Relaxed structures from a DFT study of Si on Ga's site next to a vacancy of In in InGaAs2 (P-4m2); In and Ga in alternate (001) planes (the real alloy is mostly random)

They can include metastable forms, forms that only their symmetry keeps from distorting, and reference structures, such as a clean host or a free molecule. Many lattices were held, and may come from another functional. Learned potentials proposed many of the starting structures, and made any amorphous part.

A supercell with the defect (32 As, 15 Ga, 15 In and 1 Si atoms, net moment 2 μB), relaxed in r2SCAN:
63
Lattice="8.306 -8.306 0 8.306 8.306 0 0 0 11.8449" pbc="T T T"
In 12.456 -4.153 0.014
In 12.462 0.115 0.043
In 4.179 -0.177 0.086
As 4.275 -2.456 1.477
As 12.45 2.281 1.531
As 8.301 -6.223 1.586
As 8.218 -2.08 1.63
As 12.446 -2.045 1.591
As 4.147 2.021 1.562
As 8.317 2.092 1.59
As 8.366 6.228 1.606
Ga 6.199 -6.192 2.9
Ga 2.225 -2.102 2.91
Si 6.16 -2.095 2.92
Ga 2.084 2.059 2.945
Ga 6.221 2.053 2.916
Ga 10.409 2.103 2.938
Ga 6.25 6.22 2.941
Ga 10.365 -2.085 2.978
As 10.39 -4.173 4.319
As 6.243 -4.085 4.305
As 6.234 -0.086 4.28
As 2.078 -0.025 4.295
As 10.391 -0.001 4.314
As 14.528 0.012 4.304
As 6.227 4.122 4.316
As 10.371 4.155 4.328
In 4.136 -4.13 5.921
In 8.33 -4.126 5.939
In 12.463 -4.139 5.929
In 0.008 0.009 5.914
In 4.136 0.005 5.906
In 8.313 -0.005 5.929
In 12.463 0.007 5.922
In 8.3 4.166 5.932
As 8.305 -6.224 7.525
As 4.147 -2.057 7.513
As 12.455 -2.072 7.532
As 4.156 2.079 7.522
As 8.298 2.078 7.525
As 12.465 2.081 7.502
As 8.306 6.233 7.534
As 8.298 -2.076 7.551
Ga 6.216 -6.184 8.909
Ga 6.191 -2.132 8.921
Ga 10.379 -2.078 8.913
Ga 14.536 -2.072 8.903
Ga 2.076 2.05 8.912
Ga 6.225 2.063 8.901
Ga 10.395 2.114 8.909
Ga 10.404 6.175 8.92
As 5.972 -4.17 10.328
As 10.331 -4.161 10.277
As 2.11 -0.043 10.279
As 6.205 -0.028 10.25
As 10.39 0.002 10.265
As 14.523 0.012 10.251
As 6.261 4.146 10.261
As 10.603 4.133 10.325
In 8.14 -4.158 11.818
In 8.283 0.019 11.838
In 8.426 4.174 11.82
In 8.306 8.298 11.838

A supercell with the defect (32 As, 15 Ga, 15 In and 1 Si atoms, net moment 2 μB), relaxed in HSE06:
63
Lattice="8.306 -8.306 0 8.306 8.306 0 0 0 11.8449" pbc="T T T"
In 12.453 -4.156 0.011
In 12.463 0.082 0.017
In 4.18 -0.18 0.093
As 4.279 -2.452 1.485
As 8.311 -6.218 1.575
As 8.209 -2.074 1.631
As 12.445 -2.049 1.587
As 4.148 2.022 1.559
As 8.314 2.098 1.579
As 12.454 2.215 1.557
As 8.366 6.234 1.602
Ga 6.227 -6.178 2.913
Ga 2.224 -2.093 2.913
Si 6.159 -2.08 2.927
Ga 2.087 2.064 2.946
Ga 6.222 2.06 2.915
Ga 6.251 6.223 2.941
Ga 10.362 -2.083 2.977
Ga 10.387 2.112 2.95
As 10.391 -4.169 4.322
As 6.246 -4.067 4.311
As 6.235 -0.077 4.285
As 2.077 -0.018 4.301
As 10.388 0.004 4.316
As 14.531 0.019 4.307
As 6.229 4.128 4.32
As 10.372 4.165 4.334
In 4.138 -4.128 5.921
In 8.334 -4.127 5.938
In 12.464 -4.14 5.928
In 0.008 0.007 5.918
In 4.136 0.008 5.906
In 8.313 -0.009 5.932
In 12.464 0.003 5.916
In 8.3 4.165 5.933
As 8.305 -6.222 7.521
As 4.149 -2.054 7.504
As 8.295 -2.078 7.548
As 12.456 -2.07 7.525
As 4.155 2.082 7.518
As 8.296 2.078 7.521
As 12.462 2.078 7.491
As 8.312 6.232 7.532
Ga 6.213 -6.191 8.899
Ga 6.187 -2.132 8.921
Ga 10.378 -2.082 8.908
Ga 2.077 2.051 8.913
Ga 6.224 2.062 8.901
Ga 10.394 2.104 8.901
Ga 6.232 6.229 8.897
Ga 10.412 6.179 8.919
As 14.529 0.009 10.246
As 5.962 -4.177 10.327
As 10.324 -4.158 10.283
As 2.113 -0.04 10.286
As 6.202 -0.027 10.255
As 10.381 -0.002 10.266
As 6.262 4.146 10.265
As 10.606 4.127 10.318
In 8.132 -4.151 11.819
In 8.277 0.019 11.839
In 8.428 4.182 11.819
In 8.307 8.298 11.836

A supercell with the defect (32 As, 15 Ga, 15 In and 1 Si atoms, net moment 2 μB), relaxed in PBEsol:
63
Lattice="8.306 -8.306 0 8.306 8.306 0 0 0 11.8449" pbc="T T T"
In 12.457 -4.147 0.018
In 4.177 -0.189 0.09
In 12.459 0.16 0.08
As 4.271 -2.522 1.419
As 12.45 2.393 1.482
As 8.293 -6.228 1.59
As 8.23 -2.087 1.621
As 12.446 -2.034 1.588
As 4.145 2.017 1.556
As 8.327 2.093 1.591
As 8.362 6.223 1.598
Ga 2.229 -2.124 2.885
Si 6.157 -2.121 2.899
Ga 2.082 2.05 2.946
Ga 6.223 2.045 2.91
Ga 10.443 2.091 2.919
Ga 14.472 2.101 2.884
Ga 6.248 6.219 2.941
Ga 10.368 -2.088 2.982
As 10.388 -4.183 4.321
As 6.243 -4.104 4.306
As 6.234 -0.102 4.266
As 2.076 -0.047 4.284
As 10.394 -0.003 4.317
As 14.524 0.008 4.307
As 6.228 4.115 4.314
As 10.37 4.143 4.321
In 8.313 -8.294 5.912
In 4.133 -4.125 5.921
In 8.328 -4.122 5.942
In 12.463 -4.136 5.93
In 4.138 -0.002 5.896
In 8.31 -0.005 5.925
In 12.463 0.018 5.932
In 8.3 4.169 5.932
As 8.299 -6.221 7.53
As 4.15 -2.057 7.52
As 12.456 -2.07 7.534
As 4.156 2.072 7.515
As 8.302 2.08 7.528
As 12.465 2.093 7.517
As 8.307 6.235 7.535
As 8.299 -2.072 7.556
Ga 6.217 -6.156 8.935
Ga 6.197 -2.148 8.937
Ga 10.381 -2.071 8.92
Ga 14.537 -2.062 8.909
Ga 2.076 2.045 8.908
Ga 6.224 2.064 8.899
Ga 10.394 2.132 8.93
Ga 10.402 6.159 8.93
As 10.336 -4.166 10.274
As 2.111 -0.049 10.28
As 6.203 -0.031 10.252
As 10.398 0.009 10.276
As 14.51 0.022 10.261
As 6.259 4.146 10.259
As 5.925 -4.157 10.384
As 10.654 4.141 10.368
In 8.143 -4.166 11.809
In 8.284 0.02 11.837
In 8.433 4.169 11.806
In 8.301 8.301 11.834

A supercell with the defect (32 As, 15 Ga, 15 In and 1 Si atoms, net moment 2 μB), relaxed in RPBE:
63
Lattice="8.306 -8.306 0 8.306 8.306 0 0 0 11.8449" pbc="T T T"
In 12.457 -4.141 0.017
In 4.175 -0.199 0.096
In 12.461 0.18 0.088
As 4.286 -2.549 1.399
As 12.452 2.441 1.449
As 8.293 -6.228 1.59
As 8.22 -2.089 1.623
As 12.445 -2.025 1.587
As 4.146 2.015 1.551
As 8.331 2.095 1.592
As 8.368 6.219 1.598
Ga 2.245 -2.131 2.871
Si 6.154 -2.123 2.891
Ga 2.083 2.05 2.943
Ga 6.225 2.041 2.908
Ga 10.458 2.092 2.907
Ga 14.463 2.109 2.874
Ga 6.25 6.218 2.939
Ga 10.364 -2.089 2.978
As 10.387 -4.183 4.319
As 6.244 -4.094 4.298
As 2.075 -0.055 4.274
As 6.231 -0.113 4.255
As 10.391 0 4.311
As 14.523 0.014 4.298
As 6.226 4.113 4.311
As 10.369 4.141 4.317
In 8.312 -8.293 5.912
In 4.133 -4.124 5.918
In 8.326 -4.118 5.943
In 12.462 -4.136 5.93
In 4.135 0.001 5.892
In 8.307 -0.008 5.929
In 12.462 0.015 5.929
In 8.299 4.171 5.931
As 8.292 -6.218 7.535
As 4.151 -2.055 7.519
As 12.456 -2.072 7.536
As 4.154 2.071 7.517
As 8.309 2.082 7.534
As 12.465 2.091 7.515
As 8.316 6.233 7.541
As 8.294 -2.075 7.569
Ga 6.21 -6.147 8.944
Ga 10.383 -2.073 8.927
Ga 14.539 -2.064 8.909
Ga 2.074 2.046 8.911
Ga 6.225 2.062 8.899
Ga 10.402 2.142 8.943
Ga 10.41 6.147 8.942
Ga 6.19 -2.162 8.95
As 10.324 -4.168 10.281
As 2.112 -0.051 10.28
As 6.199 -0.034 10.251
As 10.401 0.009 10.279
As 14.506 0.021 10.259
As 6.266 4.144 10.261
As 5.865 -4.162 10.416
As 10.709 4.14 10.404
In 8.119 -4.167 11.805
In 8.282 0.022 11.838
In 8.45 4.168 11.799
In 8.299 8.299 11.833
